First-principles data

Task: estimate the HISS result for the (110) surface of Ba8Pt3Pd2 [C2/m] (7.6 Å film).
Answer: theoretical band gap 0.0 eV

Q: What does PBEsol give for the (001) surface of Fe5C2 [C2/c] (4.9 Å film)?
A: The density of states within about 0.2 eV of the Fermi level is 0.856 states/eV per atom, the spin polarisation near the Fermi level is -26.58 % and the largest spin moment on one atom is 2.523 μB.

Task: estimate the optB88-vdW result for Y substituting for Mg in MgB4 [Pnma] (1 in 8) (remark: doubtful: it includes the strain energy of another functional's geometry).
Answer: substitution energy -0.8 eV

Q: What does r2SCAN+rVV10 give for Pb substituting for In (site 3 of 3) in Sc4In3N7 [Imm2] (1 in 6)?
A: The substitution energy is 2.7 eV.

Q: What does PBEsol give for BaPtO3 [C2/m] (remark: doubtful)?
A: The hole mass (harmonic mean over directions) is 1.981 m_e.

Q: What does HSE06 give for Cd substituting for Al (site 3 of 3) in InGaAl2P4 [P-4m2] (1 in 8)?
A: The substitution energy is 2.3 eV.

Task: estimate the r2SCAN result for Mo2PtC [P-3m1].
Answer: lattice constant a 2.912 Å, lattice constant c 7.053 Å, density 12.79 g/cm³, mean distance to the nearest neighbour 2.285 Å and shortest distance between two atoms 2.111 Å

Task: estimate the PBEsol result for BaCuSbSe3 [P21/m].
Answer: shear modulus (Hill average) 24.47 GPa, Young's modulus (Hill average) 61.91 GPa, Poisson's ratio (Hill average) 0.265, longitudinal speed of sound in a polycrystal 3.608 km/s and transverse speed of sound in a polycrystal 2.041 km/s